F-43m InP(100) on Pm-3m SrTiO3(100) | r²SCAN+rVV10 | work of separation 0.79 J/m² | shortest distance across 2.25 Å | interface dipole 0.86 eV
B4C(010) with a Nb(110) overlayer | r²SCAN+rVV10 (remark: this method failed a lab check: work of separation) | work of separation 4.88 J/m²
BaZnO2(01-12) with a PtCoO2(01-12) overlayer | r²SCAN+rVV10 (remark: this method failed a lab check: work of separation) | work of separation 1.37 J/m²
YB12(110) with a Ti3AlC(110) overlayer | r²SCAN+rVV10 | work of separation 5.60 J/m² | shortest distance across 2.10 Å | contact potential -1.98 eV
Se(10-10) with a K2PdCl4(111) overlayer | r²SCAN+rVV10 | work of separation 0.17 J/m² | shortest distance across 3.24 Å | interface dipole 0.01 eV
GaP(110) with a Pt(110) overlayer | r²SCAN+rVV10 (remark: this method failed a lab check: work of separation) | work of separation 3.05 J/m²
interface between K(110) and TiAl-terminated antiperovskite-structured Ti3AlC(001) | r²SCAN+rVV10 | work of separation 0.75 J/m² | work of adhesion (at most twice the metal's surface energy) 0.26 J/m² | contact angle 0 degrees | spacing 3.22 Å
interface between Fe(110) and B-terminated aluminium diboride-structured TiB2(0001) | r²SCAN+rVV10 | work of separation 5.39 J/m² | work of adhesion (at most twice the metal's surface energy) 5.39 J/m² | contact angle 26 degrees | spacing 1.74 Å
LaCuOSe(102) with a cubic CdS(110) overlayer | r²SCAN+rVV10 | work of separation 0.81 J/m² | shortest distance across 2.26 Å | interface dipole 0.97 eV
SrBi2Ta2O9(110) with a PdCoO2(01-12) overlayer | r²SCAN+rVV10 (remark: this method failed a lab check: work of separation) | work of separation 1.06 J/m²
Ag2GeO3(001) with a Ca2SnO4(101) overlayer | r²SCAN+rVV10 | work of separation 1.47 J/m² | shortest distance across 2.15 Å | interface dipole -1.75 eV
interface between Pt(001) and bixbyite-structured Sc2O3(110) | r²SCAN+rVV10 (remark: this method failed a lab check: a work of adhesion's change between two substrates) | work of separation 1.50 J/m² | work of adhesion (at most twice the metal's surface energy) 1.50 J/m² | contact angle 113 degrees
Hf3Ge2(100) with a TaN(10-10) [P-62m] overlayer | r²SCAN+rVV10 | work of separation 3.81 J/m² | shortest distance across 2.08 Å | contact potential 1.23 eV
ScAs(100) with a fcc Co(100) overlayer | r²SCAN+rVV10 | work of separation 2.28 J/m² | shortest distance across 2.45 Å | contact potential 0.16 eV
InAs(100) with an YSb(100) overlayer | r²SCAN+rVV10 (remark: this method failed a lab check: work of separation) | work of separation 1.12 J/m²
BaSrTi2O6(100) [perovskite (110)] with an AlInAs2(112) [zincblende (110)] overlayer | r²SCAN+rVV10 | work of separation 1.29 J/m² | shortest distance across 1.80 Å | interface dipole 1.27 eV
polar orthorhombic ZrO2(110) with an AgAlTe2(110) overlayer | r²SCAN+rVV10 | work of separation 1.00 J/m² | shortest distance across 1.75 Å | interface dipole 1.86 eV
cubic GeTe(110) with a ZnAl2S4(110) overlayer | r²SCAN+rVV10 | work of separation 0.49 J/m² | shortest distance across 2.37 Å | interface dipole 0.34 eV
interface between Ti(0001) and ZrO2(100) (polar orthorhombic hafnia type) | r²SCAN+rVV10 (remark: this method failed its lab check) | work of separation 3.19 J/m² | work of adhesion (at most twice the metal's surface energy) 3.19 J/m² | contact angle 71 degrees
interface between Cu(001) and C40-structured VSi2(11−21) | r²SCAN+rVV10 | work of separation 3.13 J/m² | work of adhesion (at most twice the metal's surface energy) 3.13 J/m² | contact angle 57 degrees | spacing 1.75 Å
R-3 Ba2BiSbO6(11-20) on F-43m TiPtGe(110) | r²SCAN+rVV10 | work of separation 2.62 J/m² | shortest distance across 1.82 Å | interface dipole -0.25 eV
HfS2(0001) with a cubic HfO2(111) overlayer | r²SCAN+rVV10 | work of separation 0.45 J/m² | shortest distance across 3.24 Å | interface dipole 0.71 eV
Pd3B(001) with a FeCo(110) overlayer | r²SCAN+rVV10 | work of separation 4.01 J/m² | shortest distance across 2.05 Å | contact potential 0.19 eV
AlSb(110) with a BaSrTi2O6(100) [perovskite (110)] overlayer | r²SCAN+rVV10 | work of separation 1.21 J/m² | shortest distance across 1.76 Å | interface dipole -0.85 eV